{"compound": "NbZr3C2N2", "space_group": "R-3m", "system": "Ta_Nb, 1-in-4 replacement", "method": "r²SCAN+SOC", "remark": "doubtful: it includes the strain energy of another functional's geometry", "energy of substitution [eV]": -0.14}
{"compound": "VNbTa2S10", "space_group": "Pm", "method": "rVV10", "formation energy per atom [eV atom⁻¹]": -0.79}
{"compound": "Y3CoTe", "space_group": "P21/m", "system": "(110) surface, 10.4 Å film", "method": "vdW-DF2", "mean density of states in a window of roughly ±0.2 eV centred on EF [states/eV per atom]": 1.015}
{"compound": "chalcostibite CuSbS2", "space_group": "Pnma", "system": "W substituting for Cu, 1 in 8", "method": "r²SCAN", "total spin moment per cell [μB]": 1, "highest spin moment of any atom [μB]": 0.477}
{"compound": "Nb3Mo3Al2C4", "space_group": "P3m1", "system": "neutral Al vacancy (next to 6 Al and 6 Mo), 48-atom cell", "method": "HSE06", "mean density of states in a window of roughly ±0.4 eV centred on EF [states/eV per atom]": 0.347}
{"compound": "Al4NP2As", "space_group": "Pmm2", "system": "Ge_Al (site 2 of 4), 1-in-16 replacement", "method": "LAK", "calculated widest band gap in the vicinity of the Fermi level [eV]": 1.215, "calculated HOMO-LUMO energy gap ΔEHL [eV]": 0.000}
{"compound": "Sc8Ir4ZnIn", "space_group": "C2/m", "method": "LDA", "mean density of states in a window of roughly ±0.4 eV centred on EF [states/eV per atom]": 0.681}
{"compound": "NiScSi3", "space_group": "Cmmm", "system": "(100) surface, 3.8-Å-thick slab", "method": "SevenNet-0 (machine-learned potential)", "surface energy γ [J/m²]": 1.14}
{"compound": "BiHgBaNa", "space_group": "F-43m", "system": "(110) surface, 8.5-Å-thick slab", "method": "r²SCAN+SOC", "ionization potential [eV]": 3.26}
{"compound": "Au4La3Sr", "space_group": "P4/mmm", "system": "Sr_La^{0} (site 3 of 3), 32-atom host supercell", "method": "MS0", "mean density of states in a window of roughly ±0.4 eV centred on EF [states/eV per atom]": 0.695}
{"compound": "ZrCu2Tl2S4", "space_group": "P-1", "method": "r²SCAN", "calculated widest band gap in the vicinity of the Fermi level [eV]": 0.431, "calculated HOMO-LUMO energy gap ΔEHL [eV]": 0.431}
{"compound": "Sn2S3", "system": "2D slab", "method": "PBEsol", "electron affinity (EA) [eV]": 4.71}
{"compound": "CsAuTe2Se", "space_group": "C2/c", "system": "(010) surface, 13.2 Å film", "method": "EV93", "calculated minimum direct band gap [eV]": 1.080}
{"compound": "VMoTa2S8", "space_group": "Pmm2", "system": "S_Ta^{0} (site 1 of 2), 24-atom supercell, elemental reference states", "method": "LDA", "remark": "doubtful: it includes the strain energy of another functional's geometry", "E_form [eV]": 5.27}
{"compound": "MgPt2Pd8", "space_group": "P-1", "system": "neutral Pd-on-Pt antisite, 33-atom cell, from the pure elements", "method": "HSE06", "remark": "doubtful: it includes the strain energy of another functional's geometry", "E_form [eV]": 0.03}
{"compound": "VNbO4", "space_group": "Pmma", "method": "r²SCAN", "highest spin moment of any atom [μB]": 1.399}